Compound  Space group  System  Functional  Remark  Result
wurtzite aluminum nitride  P6₃mc  C substituting for N next to O substituting for N, charge 0, atom: C with 4 Al at 1.88 to 1.90 Å, part of the defect  HSE06 ΔSCF on r2SCAN geometries  such values missed their lab check  C 1s BE shift referenced to the carbon-on-nitrogen defect with charge -1 0.64 eV
wurtzite gallium nitride  P6₃mc  Rh interstitial, total spin moment of 1 μB in the +2 charge state and 2 μB in the +1 charge state  HSE06 + one-dimensional multiphonon theory  from an extrapolated curve; other routes probably dominate; depends on where the coupling is taken; such values missed their lab check badly, and real capture can be far faster  σ_n(T = 300 K) for direct multiphonon capture of an electron at a defect of charge +2 1.1e-16 cm²; σ_n(T = 150 K) for direct multiphonon capture of an electron at a defect of charge +2 5.6e-17 cm²; σ_n(T = 450 K) for direct multiphonon capture of an electron at a defect of charge +2 2.5e-16 cm²; electron capture coefficient C_n at 300 K by direct multiphonon capture, initial charge state +2 3e-09 cm³/s; local Arrhenius activation energy of the electron-capture cross-section σ_n at about 300 K, trap charge +2 before capture 0.04 eV
model structure 2 for the SiO₂-on-Si(111) system  -  mean line of the regular Si atoms inside the amorphous SiO2 in a stack  HSE06 ΔSCF  one small model of the interface; the frozen core made Si's shifts 12% too large in test molecules; includes this model's interface dipole  silicon 2p binding energy minus its average over the interior of the Si layer 4.01 eV
scandium monosilicide (ScSi)  Cmcm  off-stoichiometric, +0.2 at.% Si  r2SCAN + dilute-defect thermodynamics  this method missed its lab check on diffusion in compounds; a lower path may exist  effective activation energy for Si vacancy-mediated diffusion along the a axis at 300 °C (formation + migration) 7.57 eV; effective activation energy for diffusion along a via the Si antisite-vacancy pair at 300 °C (formation + migration) 2.13 eV; effective diffusion activation energy parallel to a at 300 °C, divacancy mechanism, including formation and migration terms 5.46 eV
amorphous Al2O3 with 7.2 OH per nm²  -  reaction O-H* + Mo(PhEt)2 → O-Mo(PhEt)(PhEt·H)* (Mo(PhEt)2 = bis(ethylbenzene)molybdenum) at a full inhibitor layer of aniline (bound by aniline + OH* → C6H6N* + H2O; 4.5 per nm²), less one molecule per cell,, 1.11 nm² cell  optB88-vdW//r2SCAN+rVV10  not checked against measurements; from a constrained structure, not a true saddle; one patch of a glass that a learned potential made; the slab has a lower form  energy of the transition state with respect to the separated reactants 5.86 eV; E_a from the adsorbed state 7.03 eV; ΔE_TS, inhibited minus uninhibited surface, each at its best site 5.83 eV
bare (111) face of Pt  -  one impact of a neutral 6.8 eV Xe atom, 45° off-normal incidence, aimed along a line 1.63 Å from one top-layer Pt atom and 1.95 Å from another, substrate temperature 0 K, depths relative to the highest substrate atom, negative above it  r2SCAN molecular dynamics  one trajectory, not a mean  instantaneous penetration depth of the projectile at 132.3 fs -1.78 angstrom; instantaneous penetration depth of the projectile at 189.7 fs -2.07 angstrom; instantaneous penetration depth of the projectile at 244.4 fs -2.84 angstrom; instantaneous penetration depth of the projectile at 298.7 fs -3.64 angstrom; instantaneous penetration depth of the projectile at 353.4 fs -4.44 angstrom
Ce-doped rutile TiO₂ (4 Ce replacing Ti in 8 formula units)  -  one quasi-random supercell, fully relaxed lattice, P1 symmetry, parent rutile axes a ≤ b  DFT (PBEsol)  the same calculation in PBEsol on the r2SCAN+rVV10 structure missed its lab check; the rutile cell is partly reconstructed  high-frequency dielectric constant along a 6.57; ion-clamped dielectric constant along b 6.41; optical permittivity ε_∞ along c 7.64
Si(100)-(2×1) with Cl-Si-Si-Cl surface dimers (one Cl per dimer atom)  -  reaction SiHCl3 → SiHCl2* + Cl* (opening one of the surface's Si-Si bonds), lateral cell area 1.18 nm², under 10 Pa of gas  transition-state theory on HSE06-D3(BJ)//r2SCAN+rVV10  r2SCAN+rVV10 missed its lab check on sticking probabilities; a higher saddle may lie on the way; an unconfirmed saddle; with estimated vibrations  decadic logarithm of the rate coefficient in s⁻¹ for reaction out of the adsorbed state at 250 °C -20.2
the reaction CCHCH2CC* + O* → CCHCHCC* + OH* on Ru(0001)  -  -  optB88-vdW//rev-vdW-DF2  not checked against measurements  reaction energy with each species adsorbed separately 0.58 eV
isolated neutral Li–Ru atom pair  -  collision: head-on, energy: CM frame, electronic state: lowest found  scalar-relativistic MP2  not checked against measurements  r_min at 1000 eV 0.3198 angstrom; r_min at 3000 eV 0.1861 angstrom
rock salt Al0.75Sc0.25N with B on 2.08% of the cation sites  -  stress-free, one quasi-random Al35Sc12BN48 cell  r2SCAN+rVV10  -  Q_Bader(Al), mean 2.53 e; Q_Bader(Sc), mean 1.89 e; Q_Bader(B), mean 2.23 e; Q_Bader(N), mean -2.36 e
bare C54-TiSi2(001)  -  reaction HfCl4 → HfCl3* + Cl* at a full inhibitor layer of acetic acid (bound by AcOH → C2H3O2* + H*; 3.2 per nm²), 1.57 nm² cell, gas at 10 Pa  transition-state theory on optB88-vdW//r2SCAN+rVV10  not checked against measurements; from a constrained structure, not a true saddle; the product can fall back, so it assumes a further step that takes 1 s; the slab has a lower form; with estimated vibrations  base-10 logarithm of the per-site net rate in s⁻¹ at 150 °C, assuming no competing reactions -2.6; base-10 logarithm of the per-site net rate in s⁻¹ at 250 °C, assuming no competing reactions -2.1; base-10 logarithm of the per-site net rate in s⁻¹ at 350 °C, assuming no competing reactions -2.5
the gas-phase dissociative ionization e⁻ + ScO(OH) → Sc(OH)⁺ + O + 2 e⁻  -  -  PBE0-D3(BJ)//ωB97X-D3(BJ)  not checked against measurements  thermochemical threshold at 0 K 12.71 eV
gas-phase dissociative ionization e⁻ + CH2C≡CH → CHCCH + H⁺ + 2 e⁻  -  parent molecule: propargyl radical  B2GP-PLYP-D3(BJ)//ωB97X-D3(BJ)  not checked against measurements; spin-contaminated  thermochemical threshold at 0 K 17.69 eV
isolated neutral Sc–Os atom pair  -  collision: head-on, energy: CM frame, electronic state: lowest found  scalar-relativistic LDA  not checked against measurements  r_min at 300 eV 0.838 angstrom; r_min at 1000 eV 0.622 angstrom; r_min at 3000 eV 0.4442 angstrom
amorphous InGaZnO_x (In/Ga/Zn molar ratio 10/1/1)  -  13 O atoms (those within 4 Å of the defect) at an O vacancy (charge 0; the missing O was bonded to 4 In; nearest metals In at 1.7 Å, In at 2.3 Å, In at 2.6 Å, In at 2.7 Å and Ga at 3.4 Å)  DFT (r2SCAN)  not checked against measurements; a learned potential made the glass; it may ionize in a larger cell  site-averaged initial-state O 1s CLBE shift relative to the same sites without the defect 0.07 eV